DFT results

the (11-20) CsICl₆ surface (R-3m, No. 166) (20.0 Å thick film) was studied in mBEEF, where its CBM depth below vacuum equals 5.12 eV.
Within PBEsol, the (101) Cs₂TeCl₄I₂ surface (I4/mmm, No. 139) (18.8 Å thick film) is found to have a CBM depth below vacuum of 3.88 eV.
the (11-20) In₂Al₂AsSb₃ surface (P3m1, No. 156) (8.8 Å thick film) was studied in r2SCAN, where its CBM depth below vacuum equals 3.79 eV.
An atomically thin sheet of CaTlI₃ (P2₁/m, No. 11) (thickness of 4 layers) was studied in HSE06, where its CBM depth below vacuum equals 2.41 eV.
the (010) HgTl₂SnI₄ surface (C2/m, No. 12) (7.0 Å thick film) was studied in PBEsol, where its CBM depth below vacuum equals 3.94 eV.
the (010) Sc₃AsTe₃ surface (P2₁/m, No. 11) (7.9 Å thick film) was studied in r2SCAN, where its CBM depth below vacuum equals 4.44 eV.
Within r2SCAN, the (010) laurionite-type HPbOI surface (6.3 Å thick film) is found to have a CBM depth below vacuum of 2.39 eV.
The (100) surface of Ca2ZrO4 (Pbam) (14.2 Å film) was studied in r2SCAN, where its CBM depth below vacuum equals 2.87 eV.